According to r2SCAN, 119Sn Mössbauer spectroscopy of Co$_3$SnO$_8$ [P6$_3$mc, No. 186] has an isomer shift at Sn nuclei (CaSnO$_3$ or SnO$_2$ standard) of 0.28 mm/s, a quadrupole splitting ΔE$_Q$ of Sn of 0.56 mm/s, a main component V$_{zz}$ of the EFG tensor at Sn of -6.71 ×10²¹ V/m² and an EFG asymmetry parameter η at the Sn site of 0.00.